{"compound": "Hf3ZrS5Se3", "space_group": "P3m1", "system": "neutral S-on-Se antisite (site 2 of 3), 36-atom cell", "method": "PBEsol", "computed gap between filled and empty levels [eV]": 0.060}